Simulation summary

Task: estimate the PBEsol result for SrLiBi (P-6m2) (remark: without LO-TO splitting).
Answer: highest zone-center phonon 367 cm⁻¹

Task: estimate the PBEsol result for Al<sub>3</sub>Cu<sub>3</sub>SeS<sub>5</sub> (P31m).
Answer: computed smallest direct gap 1.277 eV

Q: What does r2SCAN give for Hf<sub>2</sub>TaB<sub>6</sub> (P6/mmm)?
A: The elastic constant C33 is 446.9 GPa, the elastic constant C44 is 256.1 GPa, the Poisson's ratio (Hill average) is 0.171, the longitudinal speed of sound in a polycrystal is 7.151 km/s, the transverse speed of sound in a polycrystal is 4.503 km/s and the elastic Debye temperature is 694.7 K.

Q: What does r2SCAN give for IrCu<sub>2</sub>Ni (I4/mmm)?
A: The formation energy is 0.2 eV per atom.

Q: What does HSE12s give for HfTi<sub>5</sub>Ga<sub>2</sub>O<sub>2</sub> (Amm2)?
A: The volume is 14 Å³ per atom.

Task: estimate the rVV10 result for C<sub>16</sub>H<sub>48</sub>Ge<sub>4</sub>In<sub>2</sub>P<sub>2</sub> (P-1).
Answer: electron effective mass 0.49 electron masses

Q: What does PBEsol+SOC give for RhCo<sub>2</sub> (Fd-3m)?
A: The density of states within about 0.2 eV of the Fermi level is 1.226 states/eV per atom, the largest spin moment on one atom is 1.833 μB and the largest orbital moment on one atom, in size is 0.073 μB.

Q: What does PET-OMat-S (machine-learned potential) give for Mg<sub>3</sub>HgS<sub>3</sub>Se (Amm2)?
A: The shear modulus (Hill average) is 17.46 GPa, the Young's modulus (Hill average) is 46.96 GPa, the Poisson's ratio (Hill average) is 0.345, the longitudinal speed of sound in a polycrystal is 4.443 km/s, the transverse speed of sound in a polycrystal is 2.163 km/s and the elastic Debye temperature is 247.6 K.